Task: estimate the GGA-PBE result for Cu7MnAs4 (copper manganese arsenide) in P-42m (under 1 GPa).
Answer: net spin moment 0.23 Bohr magnetons per atom

Task: estimate the rev-vdW-DF2 result for NiClBr in R3m.
Answer: net spin moment 0.67 Bohr magnetons per atom

Task: estimate the PW91 result for intermetallic Co4NiAl5 in P4/m.
Answer: net spin moment 0.10 Bohr magnetons per atom

Q: What does PW91 give for a sheet of NiO?
A: The net spin moment is 0.58 Bohr magnetons per atom.

In the lab, RhFe (Pm-3m) shows a saturation moment per atom of 1.85 μB (CsCl-type, polycrystal, 52.0 at.% Rh; high-temperature ferromagnetic phase, extrapolated to 0 K, magnetization).
Q: What does GGA-PBEsol give for B2 RhFe?
A: The net spin moment is 2.10 Bohr magnetons per atom.

Task: estimate the PBE+U result for NaCrS2O8 in C2/m.
Answer: net spin moment 0.25 Bohr magnetons per atom

Q: What does HSE03 give for BaSrFeBiO6 in F-43m (+1% uniaxial strain along [110]) (remark: not the ground state)?
A: The net spin moment is 0.31 Bohr magnetons per atom.

Q: What does GGA-PBEsol give for MgCoO2 (magnesium cobalt oxide) in P3m1?
A: The net spin moment is 0.74 Bohr magnetons per atom.

Experimentally, unstrained Ni0.75Pt0.25 (alloy) has a saturation moment per atom of 0.44 μB.
Task: estimate the WC result for intermetallic Ni3Pt in P-6m2 (using the Ni3Fe cell parameters).
Answer: net spin moment 0.53 Bohr magnetons per atom

Task: estimate the WC result for Co2CrSi (cobalt chromium silicide) in Fm-3m.
Answer: net spin moment 1.00 Bohr magnetons per atom

Q: What does LDA give for intermetallic Fe2RhCo in Cmmm?
A: The net spin moment is 2.06 Bohr magnetons per atom.

Q: What does r²SCAN give for NaCr8O13 (sodium chromium oxide) in R-3?
A: The net spin moment is 1.04 Bohr magnetons per atom.

Task: estimate the GGA-PBEsol result for wurtzite manganese mononitride (biaxial ε_∥ = +1%, (0001) plane).
Answer: net spin moment 0.61 Bohr magnetons per atom

Task: estimate the r²SCAN result for Na4FeNi3O8 (sodium iron nickel oxide) in C2/m.
Answer: net spin moment 0.50 Bohr magnetons per atom

Task: estimate the GGA-PBEsol result for MnZnO2 in P-6m2 (remark: not the ground state).
Answer: net spin moment 1.23 Bohr magnetons per atom

Task: estimate the r²SCAN result for Li3Fe3PdO8 (lithium iron palladium oxide) in R-3m (biaxial ε_∥ = -0.8%, (0001) plane).
Answer: net spin moment 1.00 Bohr magnetons per atom

Task: estimate the LAK result for Fe3Mn6GeSi2 in P-3m1.
Answer: net spin moment 1.99 Bohr magnetons per atom

Task: estimate the GGA-PBE result for a sheet of VSSe (on the lattice of MoSSe).
Answer: net spin moment 0.30 Bohr magnetons per atom

Task: estimate the r²SCAN result for LiZnNiF6 (lithium zinc nickel fluoride) in P-31c.
Answer: net spin moment 0.00 Bohr magnetons per atom

Task: estimate the GGA-PBE result for HfTa2TiO8 (hafnium tantalum titanium oxide) in Cmmm.
Answer: net spin moment 0.12 Bohr magnetons per atom

Task: estimate the GGA-PBE result for MgFeO2 in R-3m (+1.6% biaxial strain in the (0001) plane, other dimensions held).
Answer: net spin moment 1.00 Bohr magnetons per atom

Q: What does GGA-PBE give for RuFeNiAl in F-43m (-0.8% uniaxial strain along [111])?
A: The net spin moment is 1.02 Bohr magnetons per atom.

Q: What does GGA-PBEsol give for intermetallic Ru3Ga in P63/mmc?
A: The net spin moment is 0.00 Bohr magnetons per atom.

Q: What does LDA give for a two-dimensional crystal of VPBr (under an in-plane biaxial strain of -1%) (remark: doubtful: the smearing may have much effect on the result)?
A: The net spin moment is 0.00 Bohr magnetons per atom.